Compound & Space group & Case & Functional & Remark & Result & lab value \\
\hline
bare NiAl(110) & - & surface Al atom (bonded to 6 Ni and 3 Al, and to F of the adsorbate; 0.2 Å above the adsorbate-free surface's top heavy atom; one of 4 alike) beside intact adsorbed MoF6, coverage 1.08 per nm² & RPBE ΔSCF on r2SCAN+rVV10 geometries & its lab check passed, but had no case like this; partly dissociated, with a bond stretched by over 18% & core-level Al 2p3/2 binding-energy shift (relative to the substrate's own line) 0.42 eV & - \\
gas-phase dissociative electron attachment e⁻ + HfCpF3 → HfF3 + Cp⁻ & - & - & PBE0-D3(BJ)//ωB97X-D3(BJ) & not checked against measurements & thermochemical threshold energy at 0 K 2.53 eV & - \\
the transition state of the gas-phase protolysis MoF6 + HCl → MoClF5 + HF & - & singlet path & ωB97X-D3(BJ) & - & H-F distance (forming bond) 1.23 Å; H-F Mayer bond order (forming bond) 0.34 & - \\
CoCl2 adsorbed on CoSi2(110) exposing both Co and Si atoms & - & - & optB88-vdW//rev-vdW-DF2 & the same calculation in rev-vdW-DF2 missed its lab check & adsorption energy (negative if bound) -3.40 eV; formation energy (against Co(s), HCl(g) and H2(g)) -2.12 eV & - \\
gas-phase ion-pair formation e⁻ + IrMeCl2 → IrCl2⁻ + CH3⁺ + e⁻ & - & - & CCSD(T)//ωB97X-D3(BJ) & not checked against measurements & thermochemical threshold energy at 0 K 9.10 eV & - \\
TS1 for Hf-O cleavage of Hf(OH)3-OHf(OH)3 (HfO2 cluster model) by aqueous F⁻ & - & no further explicit waters, etchant at 1 mol/L, a path on which the metal first binds the new group; at this point: Hf-F forms & ωB97M-V/SMD//B3LYP-D4 & - & Hf-O Wiberg bond order (bond to the leaving group) 0.88; intrinsic atomic orbital charge on the central Hf 1.83 e; intrinsic atomic orbital charge on the leaving O -0.88 e; Hf-F Wiberg bond order (forming bond) 0.05 & - \\
V3PN & Cmcm, orthorhombic & - & r2SCAN + Boltzmann transport & this method missed its lab check; the mean free path is too short for Boltzmann transport to be reliable & phonon-limited resistivity at 373 K (along a) 79.0 μΩ cm; phonon-limited resistivity at 373 K (along b) 122 μΩ cm; phonon-limited resistivity at 373 K (along c) 66.1 μΩ cm; phonon-limited resistivity at 373 K (averaged over directions) 83.4 μΩ cm & - \\
the reaction SiHCl* → SiH* + Cl* on W(110) & - & - & r2SCAN+rVV10//rev-vdW-DF2 & the same calculation in rev-vdW-DF2 missed its lab check & activation barrier from the adsorbed reactant 0.62 eV & - \\
abstraction TaBr5(g) + SiH3(g) → TaBr4(g) + SiH3Br(g) & - & - & ωB97M-V//ωB97X-D3(BJ) & this method missed its lab check on transition metals' reaction enthalpies; strong spin-orbit coupling is left out & reaction enthalpy at 298 K -135.8 kJ/mol; Gibbs energy of reaction at 100 °C and 1 bar -141.8 kJ/mol; Gibbs energy of reaction at 200 °C and 1 bar -143.0 kJ/mol; Gibbs energy of reaction at 300 °C and 1 bar -144.1 kJ/mol; Gibbs energy of reaction at 400 °C and 1 bar -145.2 kJ/mol & - \\
InGaZnO4 & P2/m & W on In's site next to interstitial O, Ga and Zn ordered in rows, charge +1, on the In site with 6 O at 2.17 to 2.23 Å, atom: W with 7 O at 1.82 to 2.18 Å, part of the defect & PBEsol ΔSCF on r2SCAN geometries & such values missed their lab check, which had only other elements; less sure, as charge may have moved towards the hole & core-level W 4f binding-energy shift (relative to W on Ga's site at charge +3) -1.17 eV & - \\
amorphous In-Ga-Zn oxide (In:Ga:Zn = 4:1:1) & - & O atom (bonded to 4 In at 2.13 to 2.27 Å), defect-free, quenched sample 1 & LAK on r2SCAN geometries & such values missed their lab check; a learned potential made the glass & quadrupole coupling C_Q of ¹⁷O -1.93 MHz & - \\
bare silicon (001) surface with a 2×1 reconstruction & - & band of the Si-H stretch of SiH bonded to three Si (one mode per cell) at the reacting site after the step SiH3Cl(g) → SiH2Cl* + H* (at the two atoms of one dimer (bare Si and bare Si)), 2.4 nm² supercell & r2SCAN+rVV10 & not checked against measurements; this method's intensities are noisy on Si and Ge, and weak ones by twofold or more; the product may have lower forms & infrared intensity (per cell, field normal to the surface) 6.7 km/mol & - \\
ZrO2 & P42/nmc & Y on Zr's site & r²SCAN & this charge state isn't settled & distance from the Y atom to its nearest neighbour, O (charge +1) 2.18 Å; displacement of the Y atom from the lattice site (charge +1) 0.08 Å & - \\
InN (0001) surface, 2×2, In adatoms, otherwise adsorbate-free & - & reaction H2O(g) → OH* + H* (dissociative adsorption; OH goes to the In rest atom and H to the In adatom) at an adatom and the nearest rest atom (bare In and bare In), surface cell area 1.30 nm² & HSE06-D3(BJ)//r2SCAN+rVV10 & not checked against measurements; its electronic state is in doubt & reaction energy (from the separated reactants to the product) -1.57 eV & - \\
[Pb(C6H4O2)(H2O)2]⁰(aq) & - & distorted seesaw, singlet, ligand bound by 2 phenolic O; ligand, in any protonation state: catecholate & ωB97M-V/SMD//B3LYP-D4 with no outer waters & - & HOMO energy -7.293 eV; LUMO energy (may be a diffuse state) 0.777 eV; continuum solvation energy -140.0 kJ/mol; dipole moment 9.63 D & - \\
Y3Ni6Al2 & Im-3m & - & r²SCAN & - & lattice constant a 8.883 Å & a = 8.94 Å (Ce3Ni6Si2 type) \\
the product complex of the gas-phase reaction Mo(N(CH3)2)4 + SiH3OH → Mo(N(CH3)2)3(OSiH3) + HN(CH3)2 & - & singlet; second reactant: a molecular model of a lone silanol, in its smallest model; surface modeled: silica & PBE0-D3(BJ)//ωB97X-D3(BJ) & not checked against measurements & enthalpy at 298 K relative to the separated reactants -53.2 kJ/mol & - \\
Zn-doped GaAs (F-43m, 6.9×10²⁰ cm⁻³, 3.12% of Ga sites substituted) & - & neutral dopants arranged periodically, fixed undoped r2SCAN cell, without spin-orbit interaction & r²SCAN & not checked against measurements & dopant scattering potential for holes (rms matrix element times cell volume, between states 0.55 Å⁻¹ apart and 0.27 eV from the band edge) 43 eV Å³ & - \\
AlIr & Pm-3m, cubic & V_Ir–F complex, vacancy creation plus F insertion beside 6 Al, HF dissociating to supply F and give off H2, removed Ir at the pure element's chemical potential & PBEsol on rescaled r2SCAN geometries & not checked against measurements; the real crystal is probably full of vacancies, unlike this ideal one & solution energy (without zero-point energy) 1.84 eV; solution energy (with zero-point energy from r2SCAN) 1.76 eV & - \\
CH3N(CH3)CHC(CH2)O* → CH3N(CH2)CHC(CH2)O* + H* step on the Ni-terminated δ-Ni2Si(100) slab (axes b < a < c) & - & - & harmonic transition-state theory on rev-vdW-DF2 & this method missed its lab check on barriers & log10 of the forward rate constant in s⁻¹ (200 °C) 3.8; log10 of the forward rate constant in s⁻¹ (300 °C) 5.5; log10 of the forward rate constant in s⁻¹ (400 °C) 6.6; log10 of the backward rate constant in s⁻¹ (300 °C, per site at unit coverages) 7.4 & - \\
defect complex of N_O and H near the interface of amorphous Al2O3 on amorphous InGaZnO4 & - & 2.7 Å into the a-InGaZnO4 from interface 2 & r²SCAN & one site in one model; includes a wider rearrangement of the stack; not checked against measurements & binding energy (positive if bound) relative to interstitial H 4.7 Å into the amorphous InGaZnO4 (Fermi level at the CBM of amorphous InGaZnO4) 0.12 eV & - \\
Rh-for-W substitution in amorphous Ru46W28N26 & - & mean value over the sites sampled & RPBE on r2SCAN geometries & not checked against measurements; a learned potential made the glass; only 2 sites gave a value & substitution energy (against bulk Rh and bulk W) 0.86 eV & - \\
Al(CH3CH(CH2)CH3)2(CH3) adsorbed on Al-terminated Al3Ta(110) & - & - & r2SCAN+rVV10//rev-vdW-DF2 & the same calculation in rev-vdW-DF2 missed its lab check on binding energies; a bond is so stretched that an adsorbate may be little more than its pieces & harmonic free energy of adsorption at 10 Pa (200 °C) -0.11 eV; harmonic free energy of adsorption at 10 Pa (300 °C) 0.21 eV; harmonic free energy of adsorption at 10 Pa (400 °C) 0.52 eV & - \\
gaseous GeMeBr & - & name: bromo(methyl)germanium & ωB97M-V//ωB97X-D3(BJ) & not checked against measurements & vertical ionization energy 9.00 eV; adiabatic ionization energy 8.66 eV; vertical electron affinity 0.89 eV; adiabatic electron affinity 1.09 eV; anion vertical detachment energy 1.23 eV & - \\
Si–O bond cleavage in Si(OSiH3)F2-OSiH3 (a cluster model of SiO2) by aqueous F⁻ in the presence of NH4⁺ & - & with 3 extra water molecules treated explicitly, 1 mol L⁻¹ preassembled etchant, via an associative pathway & r2SCAN-D4/SMD//B3LYP-D4 & this method missed its lab check & Gibbs energy barrier at 25 °C (largest rise from the reactants or any minimum reached first) 35.5 kJ/mol; log10 of the Eyring rate per bond in s⁻¹ (25 °C, 1 mol/L of preassociated etchant) 6.6 & - \\
clean monoclinic HfO2(-111) surface & - & O atom (bonded to C, and to Hf of the surface) of intact adsorbed hexafluoroacetylacetone (enol), θ = 0.76 nm⁻² & PBEsol ΔSCF on r2SCAN+rVV10 geometries & not checked against measurements; at best metastable, as a reacted form is lower & core-level O 1s binding-energy shift (relative to O bonded to C in gaseous Hhfac) -2.04 eV & - \\
polar orthorhombic (Pca21) HfO2 with Lu on 12.5% of the cation sites and Nb on 12.5% of the cation sites & - & all stresses relaxed to zero, one SQS model Hf24Lu4Nb4O64, homogeneous (not domain-wall) switching with polar and spacer layers swapped & LDA & the same calculation in r2SCAN+rVV10 missed its lab check; another path to the same state is lower; real films switch at far lower fields & intrinsic coercive field from the path's steepest slope (forward) 14.1 MV/cm; intrinsic coercive field from the path's steepest slope (backward) 17.9 MV/cm & - \\
reaction MoH2Cp2* → MoH2(cyclo[CCHCHCHCH])(Cp)* + H* on Mo(110) precovered with 11.4 O per nm² & - & 1.75 nm² surface supercell & rev-vdW-DF2 & this method missed its lab check on clean surfaces' barriers; the layer has a lower arrangement that the search missed; the barrier may be far too high, as the path may not begin at the reactant's lowest pose; the layer rearranges into a higher form than its reference, and a lower one may exist; it binds differently on the clean surface & energy of the transition state less that on the clean surface, both relative to the gas 3.06 eV & - \\
alpha-Ge & - & interstitial H atom, +1 charge state, 1 × 10²⁰ defects per cm³, excluding phonon scattering by free carriers & r2SCAN + T-matrix and Boltzmann transport & this method missed its lab check on dopants that give free carriers; rough, as an atom is too loosely held to be harmonic & lattice thermal conductivity at 300 K (free paths limited by boundaries to 20 nm) 7.85 W/(m K); lattice thermal conductivity at 300 K (free paths limited by boundaries to 100 nm) 16.8 W/(m K); lattice thermal conductivity at 300 K (free paths limited by boundaries to 1000 nm) 30.9 W/(m K) & - \\
β-Si3N4(0001) with NH2 and NH coverages of 6.0 and 6.0 nm⁻² & - & band of the symmetric N-H stretch of weakly hydrogen-bonded NH2 bonded to Si (4 modes per cell) at the reacting site before the step N-MoF5* + NH3 → N-MoF4(NH2)* + HF (earlier: MoF6 binds at N-H and loses F as HF; one surface proton had also moved), 1.5 nm² supercell & rev-vdW-DF2 & - & mean length of the stretching bonds 1.022 Å & - \\
surface reaction CH3N(C)CH2CN(CH)CH3_ads → CH3N(C)CH2C_ads + CH3NCH_ads over Ni(111) & - & - & optB88-vdW//rev-vdW-DF2 & the same calculation in rev-vdW-DF2 missed its lab check & activation barrier from the adsorbed reactant 0.52 eV & - \\
polar orthorhombic (Pca21) Hf0.5Zr0.5O2 with Zn on 3.12% of the cation sites and compensating vacancies on 1.56% of the O sites & - & (111)-oriented film at -2% biaxial strain, single Zr16Hf15ZnO63 special quasirandom structure & r2SCAN+rVV10 & - & effective coordination number of Zn 4.9; mean bond length of Zn 2.064 Å; effective coordination number of Hf 6.7; mean bond length of Hf 2.114 Å; effective coordination number of Zr 6.7; mean bond length of Zr 2.131 Å & - \\